Computed values

[HSE06 hybrid DFT] c-silicon, (Pt(Si)–C(Si)) defect complex, charge -1, spin 1/2, about Cs symmetry, nucleus: Pt with 1 C at 2.19 Å and 3 Si at 2.34 to 2.40 Å, part of the defect and with the most spin (remark: transition-metal guests' couplings missed their lab check; much of the isotropic part may be the PAW potential's error; the orbital term is left out, and may be large): principal ¹⁹⁵Pt hyperfine value (smallest in size) = 205 MHz, principal ¹⁹⁵Pt hyperfine value (middle in size) = -492 MHz, principal ¹⁹⁵Pt hyperfine value (largest in size) = -578 MHz, core-polarization part of the isotropic ¹⁹⁵Pt hyperfine coupling = -212 MHz